Computed values

Ba2AgCd4Al3 [P-4m2] was studied in hybrid DFT (HSE06), where its density of states N(E) averaged over approximately EF ± 0.2 eV equals 0.393 states/eV per atom. Within DFT (LDA), BaAuSn3 [I4mm] (biaxial ε∥ = -3%, (001) plane) is found to have a density of states N(E) averaged over approximately EF ± 0.2 eV of 0.267 states/eV per atom. Within r2SCAN+rVV10, LuPtC2 [P4/nmm] is found to have a density of states N(E) averaged over approximately EF ± 0.2 eV of 0.239 states/eV per atom. Hf4IrZn3 [Pmmm] was studied in DFT-PBEsol, where its density of states N(E) averaged over approximately EF ± 0.2 eV equals 0.516 states/eV per atom, its GH equals 40.20 GPa, its modulus of elasticity (Hill average) equals 110.3 GPa, its Poisson's ratio (Hill) equals 0.372, its isotropic aggregate VP equals 3.852 km/s and its transverse elastic wave velocity in the polycrystal equals 1.740 km/s. Ca3ScAu4 [P4/mmm] (-4.5% biaxial strain in the (001) plane, other dimensions held) was studied in vdW-DF-cx, where its density of states N(E) averaged over approximately EF ± 0.2 eV equals 0.650 states/eV per atom. Ti4FeRh [P4/mmm] (-1% uniaxial strain along [110]) was studied in DFT-PBEsol, where its density of states N(E) averaged over approximately EF ± 0.2 eV equals 0.822 states/eV per atom, its strain energy Es equals 0.919 meV/atom and its stress along the uniaxial loading direction (positive for tension) equals -1.834 GPa. Within DFT-PBEsol, HoCo3Cu2 [P6/mmm] (remark: doubtful) is found to have a density of states N(E) averaged over approximately EF ± 0.2 eV of 1.422 states/eV per atom. Within TM, Mn2Rh3Sb [P-3m1] is found to have a density of states N(E) averaged over approximately EF ± 0.2 eV of 0.461 states/eV per atom, a near-EF spin polarization of 13.91 % and a maximum local spin moment of 3.835 μ_B.